First-principles data

PBEsol predicts that Al3TaO7 (C2221) has a formation energy of -2.6 eV per atom.

HSEsol gives Na2GeN2 (I4/mmm) (+1.5% biaxial strain in the (100) plane) a theoretical band gap of 1.3 eV.

r2SCAN+D3(BJ) predicts that hexagonal AgCuAl (P-6m2) has a volume of 14 Å³ per atom.

PBEsol predicts that tetragonal In3GaN4 (I-42m) (biaxially strained by +3% in the (001) plane, cell otherwise fixed) has a theoretical band gap of 0.0 eV.

PBEsol gives AgCuCdGeSeS3 (P1) a shear modulus (Hill average) of 21.88 GPa, a Young's modulus (Hill average) of 59.38 GPa, a highest zone-centre vibration of the computed cell of 356.6 cm⁻¹, an energy of mixing from AgCuCdGeSe4 and AgCuCdGeS4 in the I-4 structure of 2.316 meV/atom, a Poisson's ratio (Hill average) of 0.357 and a longitudinal speed of sound in a polycrystal of 4.378 km/s.

PBEsol gives orthorhombic ScInN2 (Pmma) a hole mass (harmonic mean over directions) of 0.734 m_e, a shear modulus (Hill average) of 58.90 GPa, a Young's modulus (Hill average) of 157.1 GPa, a Poisson's ratio (Hill average) of 0.334 and a longitudinal speed of sound in a polycrystal of 6.477 km/s.

HISS gives MoWF10 (P-1) a theoretical band gap of 0.7 eV.

r2SCAN predicts that tetragonal Mg4LaGa3 (P4/mmm) has a lattice constant a of 4.504 Å, a lattice constant c of 8.889 Å, a density of 4.100 g/cm³ and a mean distance to the nearest neighbour of 2.747 Å.

SCAN gives BaGa2 (I41/amd) (remark: doubtful: it includes the strain energy of another functional's geometry) a formation energy of -0.5 eV per atom.

r2SCAN predicts that monoclinic HgZn2Se3 (C2) has a formation energy of -0.5 eV per atom.

HSE06 predicts that CdMgSSe (Cm) has a lattice constant a of 15.39 Å, a lattice constant b of 4.186 Å, a lattice constant c of 7.251 Å, a density of 3.990 g/cm³, a mean distance to the nearest neighbour of 2.523 Å and a β of the conventional cell of 118.0 °.

LAK gives hexagonal ZrTaAlC (P-6m2) a density of states within about 0.2 eV of the Fermi level of 0.361 states/eV per atom.

PET-OMat-S (machine-learned potential) predicts that orthorhombic Sc3Rh3FeCo2Cd3 (Imm2) has a formation energy of -0.2 eV per atom.

PBEsol+D3 predicts that trigonal CaTlO6I (P312) has a volume of 14 Å³ per atom.

r2SCAN+D3(BJ) gives chalcopyrite CuGaSe2 ((110) in-plane biaxial strain of +1.5%) an energy relative to the unstrained cell of 4.053 meV/atom and a mean in-plane stress, positive in tension of 1.994 GPa.

PBEsol predicts that Y2Pt3PdSi2 (P3m1) has a lowest optical phonon at the zone centre (negative if imaginary) of 70.94 cm⁻¹, a resistivity from phonons at 300 K (in the basal plane) of 15.01 μΩ cm, a resistivity from phonons at 300 K (along c) of 51.47 μΩ cm, an electron-phonon coupling constant λ of 0.366 and an electrons' mean free path at 300 K of 7.704 nm.

PBEsol gives rhombohedral AlInS2 (R-3m) a volume of 20 Å³ per atom.

PBEsol predicts that monoclinic Cr6Al2GaC3 (C2/m) has an energy of mixing from Cr2AlC and Cr2GaC in the R-3m structure of -0.382 meV/atom, a Poisson's ratio (Hill average) of 0.302, a longitudinal speed of sound in a polycrystal of 7.152 km/s, a transverse speed of sound in a polycrystal of 3.810 km/s and an elastic Debye temperature of 570.7 K.

As measured, Y2O3 (bixbyite, Ia-3) has a refractive index of 1.91 (at 589 nm). HSE06+BSE predicts that Gd2S3-type Y2O3 (Pnma) has a refractive index at 589 nm with excitons of 2.102.

r2SCAN-L predicts that rhombohedral BeZnS2 (R3m) ((0001) in-plane biaxial strain of +1.6%) has a volume of 17 Å³ per atom.

r2SCAN gives tetragonal Li2MgZnAs2 (P-4m2) a formation energy of -0.7 eV per atom.

HSE06 predicts that tetragonal Rb2CdF2I2 (I4/mmm) has an elastic Debye temperature of 134.8 K.

HSE06 gives orthorhombic AgInSn2 (Pmm2) (remark: doubtful: it relaxed to a cell whose proportions differ from the given one's by over 8%; without LO-TO splitting) a highest zone-center phonon of 103 cm⁻¹.

PBEsol gives tetragonal WMn2Pt (P4/mmm) (uniaxial [110] strain of +1.6%) a volume of 13 Å³ per atom.